monoclinic intermetallic Ba3Pd4Zn2 [C2/m, no. 12] by DFT (r2SCAN) -> lightness in the CIE L*a*b* color space 72, colour parameter a* 3, CIELAB b* 0.00, C* value in CIELAB color space 3
monoclinic C16H17NO4 [P21, no. 4] by r2SCAN+rVV10 -> mean atoms-in-molecules (AIM) charge on C 0.21 e, mean atoms-in-molecules (AIM) charge on H 0.17 e, mean atoms-in-molecules (AIM) charge on O -1.26 e, mean atoms-in-molecules (AIM) charge on N -1.17 e
trigonal intermetallic AgGa8Al6 [P-3, no. 147] by DFT (r2SCAN) -> calculated electronic band gap 0.0 eV
tetragonal Ta5Te2 (tantalum telluride) [I4/mmm, no. 139] by r2SCAN+rVV10 -> rigidity modulus 34.5 GPa, elastic modulus 89.9 GPa, Poisson coefficient 0.30, ρ 13 g cm⁻³, bulk modulus 65.2 GPa, universal anisotropy factor A_U 4.5
tetragonal K2BaSnTe4 (potassium barium tin telluride) [I-42m, no. 121] by r2SCAN+rVV10 -> K 3p PDOS per atom integrated over occupied states 6.0, DOS-weighted average of E − E_VBM over occupied K 3p states -13.67 eV, Ba 5p PDOS per atom integrated over occupied states 6.0, DOS-weighted average of E − E_VBM over occupied Ba 5p states -13.16 eV, Sn 5s PDOS per atom integrated over occupied states 1.4, DOS-weighted average of E − E_VBM over occupied Sn 5s states -7.47 eV
hexagonal La5Sn3P (lanthanum tin phosphide) [P63/mcm, no. 193] by DFT (r2SCAN) -> absorption cross section per unit volume of a small sphere in water from 400 to 700 nm 15 μm²/μm³, absorption cross section per unit volume of a small sphere in water from 700 to 1350 nm 5.8 μm²/μm³
monoclinic LiSbS2 [C2/c, no. 15] by DFT (r2SCAN) -> rigidity modulus 17.0 GPa, elastic modulus 43.2 GPa, Poisson coefficient 0.27, ρ 3.71 g cm⁻³, bulk modulus 28.7 GPa, universal anisotropy factor A_U 1.6
cubic intermetallic TiNb15 [Pm-3m, no. 221] by DFT (r2SCAN) -> elastic stiffness constant C11 241 GPa, elastic stiffness constant C12 132 GPa, elastic stiffness constant C44 12.9 GPa
Pd3Au2In3 [P63/mcm] by DFT (r2SCAN) -> lightness in the CIE L*a*b* color space 81, colour parameter a* 4, CIELAB b* 7, C* value in CIELAB color space 8
monoclinic KPuTiO5 (potassium plutonium titanium oxide) [C2/c, no. 15] by r2SCAN shifted to the HSE06 gap -> n(0) 2.04, high-frequency relative permittivity 4.15, n at 589 nm 2.14, long-wavelength refractive-index anisotropy 0.201, optical birefringence at 589 nm 0.289, direct-transition absorption onset at α = 1 × 10⁴ cm⁻¹ 2.68 eV
monoclinic LiHgPuO5 (lithium mercury plutonium oxide) [C2/c, no. 15] by DFT (r2SCAN) -> energy offset ΔE to the next same-spin valence band 0.02 eV
orthorhombic ordered Ba0.5Ca0.5Ga2O4 [Imm2, no. 44] by DFT (r2SCAN) -> c-axis electron effective mass 0.35 m0, effective mass of electrons along the crystallographic b axis 0.37 m0, electron effective mass along the a axis 0.42 m0
monoclinic intermetallic PdAg5Au2 [Cm, no. 8] by DFT (r2SCAN) -> Drude plasma energy ħΩ_p 6.65 eV, root-mean-square Fermi velocity 11.0 ×10⁵ m/s, ρ_0 × λ 12.7 ×10⁻¹⁶ Ω m², minimum plasma energy ħω_p 6.45 eV, largest intraband plasma frequency 6.97 eV, product of bulk resistivity and mean free path (ρ_0λ) along the optimal axis 11.7 ×10⁻¹⁶ Ω m²
Li4V2(HPO4)3(PO4) [P1] by r2SCAN+U -> enthalpy of formation -2.4 eV/atom
tetragonal ordered SrIn0.5Al3.5 [P-4m2, no. 115] by DFT (r2SCAN) -> electric field gradient V_zz at Sr 1.73 ×10²¹ V/m², EFG asymmetry parameter η at the Sr site 0.20, size of the Sr NMR quadrupolar coupling C_Q 12.8 MHz, highest NQR transition frequency for Sr 2.12 MHz, electric field gradient V_zz at In -8.61 ×10²¹ V/m², EFG asymmetry parameter η at the In site 0.00
VAl [Cmmm] by DFT (r2SCAN) -> mean atomic volume 15 A^3/atom
monoclinic intermetallic Ti4TaIr [C2/m, no. 12], Mössbauer signal from 193Ir nuclei by DFT (r2SCAN) -> Ir isomer shift δ (vs. Ir metal) 1.90 mm/s
cubic CmPt2 [Fd-3m, no. 227] by DFT (r2SCAN) -> interband imaginary permittivity ε″ at 0.5 eV 47, interband imaginary permittivity ε″ at 0.75 eV 59, interband imaginary permittivity ε″ at 1 eV 39, interband imaginary permittivity ε″ at 1.25 eV 31, interband imaginary permittivity ε″ at 1.5 eV 23, interband imaginary permittivity ε″ at 2 eV 28
cubic Au3ZrTe4 (gold zirconium telluride) [P-43m, no. 215] by r2SCAN+rVV10 -> d_NN(Au–Te) 2.73 Å, d_NN(Zr–Te) 2.85 Å
CaScPt2Ga2 [P-3m1] by DFT (r2SCAN) -> worst-axis ρ_0λ 19.1 ×10⁻¹⁶ Ω m²
monoclinic Ag2Ti4O9 (silver titanium oxide) [C2/m, no. 12] by r2SCAN shifted to the HSE06 gap -> n(0) 2.22, high-frequency relative permittivity 4.94, n at 589 nm 2.31, long-wavelength refractive-index anisotropy 0.083, optical birefringence at 589 nm 0.095, Abbe number V_d 19
cubic Fr2KScF6 (francium potassium scandium fluoride) [Fm-3m, no. 225] by hybrid DFT (HSE06) -> calculated lowest direct bandgap 8.69 eV, calculated band gap including spin-orbit coupling 8.29 eV, calculated smallest same-k valence-to-conduction gap with SOC 8.29 eV
orthorhombic intermetallic Sc6RuGa5 [Cmmm, no. 65] by DFT (r2SCAN) -> ε_1 at 633 nm 0.10, imaginary dielectric function ε_2(633 nm) 25
C8H6CrO4 [P-1] by r2SCAN with spin–orbit coupling -> spin-orbit-induced spin splitting in the valence band 0.00 meV, valence-band spin-splitting coefficient α 0.00 eV Å, spin-orbit-induced spin splitting in the conduction band 0.00 meV, SOC-induced spin-splitting parameter α (conduction band) 0.00 eV Å